Simulation summary

Within r²SCAN+rVV10, a surface Ru atom (bonded to H and 9 Ru, and to Si of the adsorbate; 1.2 Å below the adsorbate-free surface's top heavy atom) beside reacted SiH2Cl2 (split into ClHSi (on O and Ru), H (on Ru) and Cl (on Ru)) on Ru(0001), with a quarter layer of O in hcp hollows (2×2) (coverage 0.99 per nm²) (remark: other products may be lower) is found to have a bond length Ru-H of 1.80 Å, a shortest bond length Ru-Ru of 2.60 Å, a longest bond length Ru-Ru of 2.80 Å and a bond length Ru-Si (to the adsorbate) of 2.33 Å.